the gas-phase ion-pair formation e⁻ + MoH5 → MoH4⁺ (rearranged) + H⁻ + e⁻ / ωB97M-V//ωB97X-D3(BJ) (remark: not checked against measurements) / thermodynamic energy threshold E_thr at 0 K: 9.24 eV
cyclic adsorbate cyclo[CH(CH₂CH₃)CH₂CH₂CH₂CH₂CH₂] on a Mo(321) slab / detailed balance with unit sticking on rev-vdW-DF2 (remark: this method missed its lab check on binding energies) / log10 of the rate constant for desorption in s⁻¹ at 200 °C: 7.3 / log10 of the rate constant for desorption in s⁻¹ at 300 °C: 9.0 / log10 of the rate constant for desorption in s⁻¹ at 400 °C: 10.2
N-terminated rock-salt TiN(111) / MnP-type NiSi(010) junction, bottom-to-top order, 15:4 surface-cell match, maximum strain 3%, 6° twist between close-packed rows of successive crystals / r2SCAN + Landauer transport (remark: this method missed its lab check on sharp joins of pure metals; an idealized interface) / RA product: 2.80 fΩ m² / mean electron reflection coefficient for incidence from the bottom TiN layer: 81.1 % / mean electron reflection probability, upper NiSi side: 57.2 % / Landauer conductance per unit cross-sectional area: 0.2472 ×10¹⁵ S/m²
β-Si₃N₄(0001) substrate with reactive-site densities of 6.0 NH₂/nm² and 6.0 NH/nm², reaction N-H* + Hf(MeCp)2Me(OMe) → N-Hf(MeCp)2(OMe)* + CH4 (first ligand exchange), surface cell area 1.50 nm² / transition-state theory on r2SCAN+rVV10 (remark: this method missed its lab check on barriers) / log10 k_ads→TS (k in s⁻¹) at 100 °C: -7.1 / log10 k_ads→TS (k in s⁻¹) at 200 °C: -3.0 / log10 k_ads→TS (k in s⁻¹) at 300 °C: -0.3 / log10 k_ads→TS (k in s⁻¹) at 400 °C: 1.6
reaction Ru(cymene)(tmm)* → Ru(cyclo[C(CH(CH3)2)CHCHC(CH2)CHCH])(tmm)* + H* on Ru(0001) precovered with 5.0 H per nm², 1.59 nm² cell, cymene: p-cymene, tmm: trimethylenemethane / harmonic transition-state theory on rev-vdW-DF2 (remark: this method missed its lab check on clean surfaces' barriers; the search may have missed a lower arrangement of the layer; may be too fast, as any rise to the separated fragments isn't counted) / log10 of the rate constant of the forward reaction in s⁻¹ at 200 °C: 11.3 / log10 of the rate constant of the forward reaction in s⁻¹ at 300 °C: 11.6 / log10 of the rate constant of the forward reaction in s⁻¹ at 400 °C: 11.8
bare Cu(111), reaction Hf(NMe2)4 → C8H23HfN4* + H* (by C-H scission; Hf(NMe2)4 = tetrakis(dimethylamido)hafnium) at a full inhibitor layer of benzenethiol (bound by PhSH → C6H5S* + ½ H2; 5.4 per nm²), less one molecule per cell,, 1.48 nm² cell / rev-vdW-DF2//r2SCAN+rVV10 (remark: not checked against measurements; a product has no bond to the surface, and might desorb; a surface atom is drawn up, over an unknown barrier; the inhibitors move aside, over an unknown barrier) / adsorbed-product state energy with respect to the isolated reactants: 1.80 eV
the Σ3 (55-1)/(117)[1-10] asymmetric tilt grain boundary in fcc Al / r2SCAN / maximum interstitial hole radius (hole center to nearest nucleus): 2.13 angstrom
the gas-phase dissociation MoMe(CO)⁻ → Mo(CO) + CH3⁻ / ωB97M-V//ωB97X-D3(BJ) (remark: not checked against measurements; a ground state's spin is unsure) / ΔE of dissociation at 0 K: 3.47 eV
gaseous Mo(NtBu)2H2, name: bis(tert-butylimido)dihydridomolybdenum / ωB97X-D3(BJ) / distance from the molybdenum centre to a ligand nitrogen atom: 1.712 angstrom / distance from the molybdenum centre to a ligand hydrogen atom: 1.727 angstrom / ∠H–Mo–H: 126 degrees / minimum bond angle θ(H–Mo–N): 104 degrees / ∠(H–Mo–N)_max: 105 degrees / ∠N–Mo–N: 113 degrees
diamond-cubic germanium (#227), O-F pair (Oᵢ–Fᵢ), at the measured lattice, charge +1, atom: F with 2 Ge at 1.88 to 1.99 Å, part of the defect / HSE06 ΔSCF on r2SCAN geometries (remark: such values missed their lab check, which had only other elements; one k-point can split like atoms by about 0.3 eV) / F 1s core-level binding energy shift relative to interstitial F in charge state -1: 3.82 eV
MgO (Fm-3m), B on Mg's site next to a vacancy of O, in its lowest form at each charge / DD-r2SCAN (remark: not checked against measurements) / relaxation volume of the defect with charge +1, electron chemical potential at the VBM: 3.1 Å³ / defect relaxation volume in charge state +1 at E_F = E_CBM: 13.4 Å³ / minimum dE_f/dε over defect orientations for biaxial tensile strain in the (001) plane, q = +1, E_F at the VBM: -52 meV/% / max. slope of formation energy vs. (001) biaxial tensile strain across orientational variants of the defect, q = +1, E_F = VBM: -41 meV/% / strain derivative of the defect formation energy for uniaxial stress along [110] (tensile strain positive), charge state +1, E_F at the VBM, minimum over defect orientations: -52 meV/% / strain coefficient of the formation energy (tension positive) for uniaxial loading along [110] with free lateral relaxation, most positive over orientations, charge +1, Fermi level at E_V: 14 meV/%
gaseous AlMe2(AsH3), name: (arsine)dimethylaluminium / ωB97X-D3(BJ) / zero-point vibrational energy (ZPVE): 2.600 eV
amorphous InGaZnO₄ cooled from the melt at 3 K/ps, In atom (bonded to 6 O at 2.10 to 2.26 Å), defect-free quenched configuration #1 / LAK on r2SCAN geometries (remark: such values missed their lab check, which had only other elements; a learned potential made the glass) / ¹¹⁵In nuclear quadrupole coupling constant (C_Q): -76 MHz
monoclinic HfO₂ (P21/c) with uncompensated O vacancies on 3.12% of O sites, in its most stable orientation for a coherent match to the (001) plane of the polar polymorph under 0% biaxial strain, Hf₃₂O₆₂ supercell / HSE06 on r2SCAN+rVV10 geometries (remark: not checked against measurements) / theoretical band gap (counting any defect levels): 1.96 eV
Al-terminated RuAl(100) with subsurface interstitial H, weakest-bound H at 9.8 atoms/nm² (7/cell), most stable subsurface site at depth ≤ 2.15 Å, others still adsorbed / rev-vdW-DF2 / vertical position of H above the clean surface's outermost atoms: -1.92 angstrom / distance between H and the closest Ru atom: 1.69 angstrom / distance between H and the closest Al atom: 1.84 angstrom / r(H···H) to the closest other H in the layer: 2.90 angstrom / Bader charge on H: -0.51 e
threefold-coordinated Si atom with one dangling bond and three O neighbours, near the interface between SiO₂ and Si₀.₇₅Ge₀.₂₅(001) strained to the Si lattice, 3.6 Å into the amorphous SiO2 from interface 2, total charge 0, reaction: Si-H + H2O → Si-OH + H2 / RPBE (remark: one path at one site in one model; not checked against measurements) / reactant-state energy measured from the neutral passivated site and a gas-phase H₂O molecule at infinite separation: 0.27 eV / E_TS − [E(neutral passivated site) + E(H₂O, gas)]: 1.67 eV